Calculated properties

Compound; Space group; System; Theory; Remark; Result
clean diamond(100)-(2×1) surface with symmetric dimers; -; "surface C atom (bonded to 3 C, and to C of the adsorbate; 0.1 Å above the adsorbate-free surface's top heavy atom; one of 2 alike) beside reacted acetylacetone (enol) (split into C5H7O2 (on C) and H (on C)), adsorbed at an areal density of 0.99/nm²"; r2SCAN on r2SCAN+rVV10 geometries; other products may be lower; "C Bader charge (ground state) 0.00 e; Bader charge of C with the core hole (hole charge included) -0.97 e; difference between the highest and lowest initial-state C 1s shifts of like atoms 0.19 eV"
interstitial O near the interfaces of the Si(001)/SiO2/ZrO2 stack; -; 2.4 Å into the amorphous SiO2 from interface 3, the second interface of SiO2 with ZrO2, bonded to 2 Si at charge 0, bonded to 2 Si at charge -2; r²SCAN; "one site in one model; one charge is only metastable; the defect moves or rebonds away from this site; not converged with the cell's size; the same calculation in HSE06 missed its lab check"; "Fermi energy relative to the Si VBM at which charge states 0 and -1 are equally stable -0.78 eV; Fermi energy relative to the Si VBM at which charge states 0 and -2 are equally stable -1.11 eV; Fermi energy relative to the Si VBM at which charge states -1 and -2 are equally stable -1.44 eV"
non-crystalline In–Ga–Zn oxide with [In]:[Ga]:[Zn] = 1:4:1; -; O atom (neighbours Ga at 1.82 Å (which has 4 O), Ga at 1.85 Å (4 O)), non-defective cell, melt-quench realization 6, spectrum broadened by 1 eV, photon energies calibrated using the experimental ZnO peak; LAK with a full core hole on r2SCAN geometries; "such values missed their lab check; a learned potential made the glass"; "X-ray absorption onset E_onset at the O K edge (0.25 Mb criterion) 532.20 eV; absorption-weighted mean photon energy ⟨E⟩ at the O K edge from 528 to 548 eV 538.14 eV; energy of the 1st of 2 peaks in the oxygen K-edge X-ray absorption spectrum 534.0 eV; energy position of oxygen K-edge XANES peak 2 of 2 543.1 eV"
wurtzite AlN; P63mc, no. 186; point defect Tc_Al, μ_tot(q = 0) = 0 μB, μ_tot(q = -1) = 1 μB, q = -1 in a metastable atomic configuration; r²SCAN; such energies were too low in their lab check; "vertical emission energy for radiative capture of an electron by the defect in charge state 0 0.43 eV; vertical photoionization energy for electron emission from charge state -1 1.88 eV; classical (Franck-Condon) emission energy for radiative hole capture at charge -1 3.02 eV; vertical photoionization energy for hole emission from charge state 0 4.48 eV"
reaction HI* → H* + I* on Ru(0001) precovered with 3.1 Me-amd per nm²; -; 1.59 nm² cell, Me-amd: N,N'-dimethylacetamidinate; harmonic transition-state theory on RPBE//rev-vdW-DF2; "any barrier to entering the layer is left out; the saddle is mainly another motion than the bond's breaking"; log10(s_r) at 300 °C, with s_r the reactive sticking coefficient without blocking by the layer -15.6
Si4O5N2 with an amorphous structure; -; reaction Si-O + HBr → Si-Br + H-O of one molecule with one Si-O bond, for one representative 1.61 Å Si–O bond, attacked Si coordinated by 3 O and 1 N, leaving O by 2 Si, Si–O–Si angle 149°; r2SCAN+rVV10; "this method missed its lab check on reaction energies; a learned potential made the glass; the attacked bond doesn't fully break"; ΔE_r with respect to the isolated gas molecule and the empty glass host (exothermic if < 0) 1.91 eV
H-covered Ge(111); -; reaction GeCl2(g) + H* → GeHCl2* (insertion in a surface bond) at a surface Ge atom, 1.25 nm² cell; r2SCAN+rVV10; -; "zero-point vibrational energy (ZPVE) correction to the barrier height, measured from the adsorbed state -0.01 eV; ZPE correction to the apparent activation barrier, measured from the separated reactants -0.01 eV; ΔZPE_ads before reaction 0.00 eV; zero-point vibrational energy (ZPVE) correction to the reaction energy of the product relative to the separated reactants 0.05 eV"
the aqueous conversion of [Cd(C2H3O2)2(H2O)3] (distorted octahedral, singlet, ligand bound by 3 carboxyl O) to [Cd(C2H3O2)2(H2O)2] (octahedral, singlet, ligand bound by 4 carboxyl O); -; "balanced by liquid water; ligand, in any protonation state: acetate"; r2SCAN-D4/SMD//B3LYP-D4 with no outer waters; not checked against measurements; standard Gibbs free energy change at 25 °C -0.6 kJ/mol
monoclinic HfO2; P21/c, no. 14; Al_Hf-Ca_Hf, charge -3, atom: O with 1 Al at 1.82 Å, 1 Hf at 2.01 Å and 1 Ca at 2.31 Å, 1.8 Å from the defect; PBEsol ΔSCF on r2SCAN geometries; such values missed their lab check; "O 1s core-level shift relative to the same site in the perfect crystal -1.39 eV; O 1s BE shift referenced to the mean over O sites in the pristine host -1.63 eV"
Ni(CH2CHCH)* → Ni* + CH2CHCH* step on aluminum-terminated Ni2Al3(10-11); -; -; optB88-vdW//rev-vdW-DF2; this method puts whole depositions too far uphill; reaction energy with each species adsorbed separately 0.13 eV
adsorbate-free β-Si3N4(0001); -; "surface Si atom (bonded to 3 N, and to Cl of the adsorbate; 0.2 Å below the adsorbate-free surface's top heavy atom; one of 2 alike) beside reacted Cl2 (split into 2 × Cl (on Si)), adsorbed at an areal density of 0.67/nm²"; r2SCAN on r2SCAN+rVV10 geometries; "the surface is metastable, as it has a lower form; other products may be lower"; difference between the highest and lowest initial-state Si 2p3/2 shifts of like atoms 0.07 eV
Pt-Al compound PtAl2; Fm-3m, no. 225; hafnium diffusing by the vacancy mechanism, on the Al sublattice, in a pair with one Al vacancy; r²SCAN; -; "Bader atomic charge of hafnium in the transition-state configuration 1.80 e; local magnetic moment on Hf in the transition state 0 μ_B; V_rel (saddle point) 4.0 Å³; closest Hf-Pt contact in the saddle-point configuration 2.60 Å; closest Hf-Al contact in the saddle-point configuration 3.04 Å"